DFT results

| compound | system | method | remark | quadrupole coupling C_Q of ⁷¹Ga [MHz] |
|---|---|---|---|---|
| amorphous InGaZnO4 | Ga atom (bonded to 4 O; 3.69 Å from the defect) at an O vacancy (charge 0; the missing O was bonded to 3 In and 1 Ga; nearest metals In at 1.5 Å, In at 2.1 Å, Ga at 2.5 Å, In at 2.8 Å and Ga at 3.5 Å) | LAK on r²SCAN geometries | such values missed their lab check; a learned potential made the glass | -12.4 |